First-principles data

pristine Ir(111), ordered monolayer of the thiol C6HF5S (R-SH → RS* + ½ H2, R = pentafluorophenyl), packing density 3.14 molecules/nm², 2 per supercell / rev-vdW-DF2 (remark: a ring has leant over, and binds through its carbons) / average number of bonds to the surface 4.5 per molecule / average C–Ir bond length (molecule–surface) 2.14 Å / average S–Ir bond length (molecule–surface) 2.48 Å
zinc-blende InP [F-43m], Mn on In's site, charge -1, spin 5/2, about Td symmetry, nucleus: P with 4 In at 2.56 Å, 10.55 Å from the atom with the most spin, mean of 12 alike / PBEsol on HSE06 geometries / net spin within the atom's Voronoi cell 0.002 electrons
C dangling bond back-bonded to three Si atoms near the interface of SiO2 on the polar faces of 4H-SiC (model 2), 0.8 Å into the 4H-SiC from interface 2, the C face, (000-1), of 4H-SiC against SiO2, total charge 0, reaction: C• + H2 → C-H + H / r2SCAN+rVV10 (remark: one path at one site in one model; the start is hardly a minimum; the same calculation in HSE06 missed its lab check) / Ea (forward) 0.01 eV / reaction energy -0.11 eV
reaction H2O* + I* → HI* + OH* on Al-terminated D023-ZrAl3(110) / r2SCAN+rVV10//rev-vdW-DF2 (remark: not checked against measurements) / reaction energy at infinite separation of the adsorbed species 0.59 eV
IrSi [Pnma], S bound to the Si vacancy, S neighboring 6 Ir and 2 Si, vacancy creation included, reference states: S2(g) for added S, elemental silicon for removed Si / DFT-r2SCAN (remark: not checked against measurements) / solution energy E_sol excluding zero-point energy 1.27 eV / heat of solution with zero-point correction 1.30 eV
H-terminated Si(110) (apart from the reaction site), band of the bend of SiH bonded to Ge and two Si (2 modes per cell) beside the reacting site before the step SiH4(g) → SiH3* + H* (at two bonded surface atoms (bare Ge and bare Ge)), A_cell = 1.3 nm² / r2SCAN+rVV10 / harmonic band position averaged over modes with intensities as weights 620 cm-1 / harmonic wavenumber after deuteration (H → D) 459 cm-1
amorphous indium gallium oxide with an atomic In:Ga ratio of 1:5, O atom (bonded to 2 In and 1 Ga; 3.44 Å from the defect) at an O vacancy holding one H (charge -1; as H on metal; the missing O was bonded to 1 In and 2 Ga; nearest metals Ga at 1.7 Å, In at 1.8 Å, Ga at 2.2 Å, Ga at 3.2 Å and Ga at 3.3 Å) / DFT-r2SCAN (remark: such values missed their lab check; a learned potential made the glass; metals trap two of the electrons, and in HSE06 such forms are almost never as stable as charge +1; the sign means little, as η is near 1) / C_Q (e²qQ/h) of ¹⁷O 4.04 MHz / η (EFG) 0.92
fourth transition state in the aqueous cleavage of the Si-N bond of Si(OH)3-NHSi(NH2)3 (a cluster model of silicon nitride) by water (helped by H3PO4), 3 further explicit waters, etchant at 1 mol/L, associative path; at this point: Si-N breaks and H transfer / B3LYP-D4/C-PCM / Si–N_LG distance (LG: leaving group) 2.361 Å / magnitude of the imaginary vibrational frequency 156 cm-1
gas-phase dissociative electron attachment e⁻ + MnCp(CO)(SMe2) → MnCp(SMe2)⁻ (as loosely held pieces) + CO / PBE0-D3(BJ)//ωB97X-D3(BJ) (remark: not checked against measurements) / thermochemical threshold Eth(0 K) 0.65 eV
the aqueous cleavage of the Si-O bond of SiF3-OSiH3 (a cluster model of SiO2) by OH⁻, 4 further explicit waters, etchant at 1 mol/L, associative path / ωB97M-V/SMD//B3LYP-D4 (remark: this method missed its lab check) / relative Gibbs energy of transition state 5 (Si–O scission, 25 °C, separated reactants = 0) -32.6 kJ/mol / product-complex free energy at 25 °C, referenced to the free reactants -70.6 kJ/mol
reaction of the HF2⁻ anion with GaF2(H2O)–OGa(OH)2(H2O) (model compound for Ga2O3) that cleaves the Ga–O linkage in water, 3 additional explicit waters, etchant concentration 1 mol/L, via initial coordination of the entering group to the metal / ωB97M-V/SMD//B3LYP-D4 (remark: this method missed its lab check; includes the metal's uptake of water; the metal may hold too few waters; forms with a further bridge, which can be much lower, were left out) / electronic energy of the pre-reaction complex with respect to the separated reactants -122.2 kJ/mol / ΔEel(INT1, bond intact, new non-aqua ligand on the metal) vs. separated reactants -145.0 kJ/mol
elementary step Rh(acac)3* → Rh(acac)2* + acac* on Rh(111) with 3.2 C2H5 nm⁻² preadsorbed, 1.57 nm² cell, acac: acetylacetonate / RPBE//rev-vdW-DF2 (remark: DFT didn't follow the whole path; the clean surface's value is doubtful) / ETS(covered) − ETS(clean), both relative to the gas phase 2.75 eV
amorphous In-Ga-Zn-O (In:Ga:Zn = 2:1:1), O atom (bonded to 2 In and 1 Ga; to 3 In and 1 Ga without the defect; 2.68 Å from the defect) at an O vacancy holding two H (charge +2; as one H on metal and a hydroxyl; the missing O was bonded to 1 In, 2 Ga and 1 Zn; nearest metals Ga at 1.7 Å, Zn at 2.0 Å, In at 2.2 Å, Ga at 2.9 Å and In at 3.8 Å) / LAK on r2SCAN geometries (remark: such values missed their lab check; a learned potential made the glass) / C_Q (e²qQ/h) of ¹⁷O 4.22 MHz
nitrogen substituting for oxygen together with added hydrogen near the amorphous HfO2/amorphous In3GaZn2O8 interface, within non-crystalline In3GaZn2O8, 2.6 Å from interface no. 1 / DFT-r2SCAN (remark: one site in one model; includes a wider rearrangement of the stack; its depth differs with its charge; the passivant doesn't stay bonded at the defect; a nearby site is lower; a lower state of another sort isn't counted; not checked against measurements) / binding energy Eb referenced to an isolated H atom, positive for a bound state, with the defect charge unchanged at +5 3.34 eV / energy gain on capture of a free H atom (positive if bound), Fermi level at the a-In3GaZn2O8 valence band maximum 3.52 eV / energy required to remove the H atom to a free atom, with the Fermi level at midgap of amorphous In3GaZn2O8 3.34 eV
α-SnO, Rh on the Sn site / DFT-HSE06 (remark: an unsure finite-size correction; less sure for a partly filled d or f shell; this method missed its lab check) / acceptor ionization energy (0/-) 0.08 eV / Ec − ε(0/-) 0.25 eV
pre-reactive complex for the protonolysis reaction W(OH)2Cl3 + H2O → W(OH)3Cl2 + HCl in the gas phase, spin multiplicity 2 / r2SCAN-D4//ωB97X-D3(BJ) (remark: not checked against measurements; strong spin-orbit coupling is left out) / enthalpy change from the free reactants at 298 K -68.8 kJ/mol